First-principles data

When CoAu2Cu3Sn6 [P3m1, no. 156] is calculated with MACE-MPA-0 (machine-learned potential), the second-order elastic constant C44 is 31.77 GPa, the polycrystalline Poisson's ratio ν (Hill average) is 0.348, the longitudinal acoustic velocity (polycrystalline average) is 3.521 km s⁻¹, the S-wave velocity of the polycrystalline material is 1.702 km s⁻¹ and the ΘD (elastic) is 208.8 K.
When Hg7S2Se2Te3 [R3m, no. 160] is calculated with PET-OMat-S+D3(BJ) (machine-learned potential), the second-order elastic constant C44 is 10.84 GPa, the polycrystalline Poisson's ratio ν (Hill average) is 0.370, the longitudinal acoustic velocity (polycrystalline average) is 2.806 km s⁻¹, the S-wave velocity of the polycrystalline material is 1.273 km s⁻¹ and the ΘD (elastic) is 136.2 K.
When Hf2Rh2GaAl [P-6m2, no. 187] is calculated with MACE-MPA-0 (machine-learned potential), the second-order elastic constant C44 is 23.33 GPa, the polycrystalline Poisson's ratio ν (Hill average) is 0.386, the longitudinal acoustic velocity (polycrystalline average) is 4.347 km s⁻¹, the S-wave velocity of the polycrystalline material is 1.871 km s⁻¹ and the ΘD (elastic) is 245.8 K.
We ran PET-OMat-S (machine-learned potential) on CaScIn6 [P4/mmm, no. 123] and found that its second-order elastic constant C44 is 21.47 GPa, its polycrystalline Poisson's ratio ν (Hill average) is 0.315, its longitudinal acoustic velocity (polycrystalline average) is 3.262 km s⁻¹, its S-wave velocity of the polycrystalline material is 1.696 km s⁻¹ and its ΘD (elastic) is 192.8 K.
We ran PET-OMat-S (machine-learned potential) on SrPtBr6 [R-3, no. 148] (on the lattice of SrNiBr6) and found that its second-order elastic constant C44 is 10.93 GPa, its polycrystalline Poisson's ratio ν (Hill average) is 0.371, its longitudinal acoustic velocity (polycrystalline average) is 2.747 km s⁻¹, its S-wave velocity of the polycrystalline material is 1.243 km s⁻¹ and its ΘD (elastic) is 134.2 K.
When Mn3Fe2Ni [P3m1, no. 156] is calculated with PET-OMat-S (machine-learned potential), the second-order elastic constant C44 is 74.67 GPa, the polycrystalline Poisson's ratio ν (Hill average) is 0.164, the longitudinal acoustic velocity (polycrystalline average) is 4.912 km s⁻¹, the S-wave velocity of the polycrystalline material is 3.115 km s⁻¹ and the ΘD (elastic) is 459.6 K.
We ran MACE-MPA-0 (machine-learned potential) on Ba5Sb2OSe [P4/mmm, no. 123] and found that its second-order elastic constant C44 is 15.19 GPa, its polycrystalline Poisson's ratio ν (Hill average) is 0.257, its longitudinal acoustic velocity (polycrystalline average) is 3.392 km s⁻¹, its S-wave velocity of the polycrystalline material is 1.939 km s⁻¹ and its ΘD (elastic) is 190.7 K.
We ran PET-OMat-S (machine-learned potential) on TaWCo4 [P-3m1, no. 164] and found that its second-order elastic constant C44 is 79.05 GPa, its polycrystalline Poisson's ratio ν (Hill average) is 0.303, its longitudinal acoustic velocity (polycrystalline average) is 5.150 km s⁻¹, its S-wave velocity of the polycrystalline material is 2.739 km s⁻¹ and its ΘD (elastic) is 394.1 K.